- Ge dangling bond bonded to two Si atoms and one Ge atom near the interface between SiO<sub>2</sub> and fully relaxed Si<sub>0.75</sub>Ge<sub>0.25</sub>(001), 0.9 Å into the Si0.75Ge0.25 from interface 1, total charge +1, reaction: Ge-H + H on an anion → bare Ge + H2: r²SCAN (remark: one path at one site in one model; the reactants have a lower arrangement; the same calculation in HSE06 missed its lab check) energy of the initial state relative to the neutral dangling bond alone, H2 in the gas and a hole at the valence edge of Si0.75Ge0.25 0.64 eV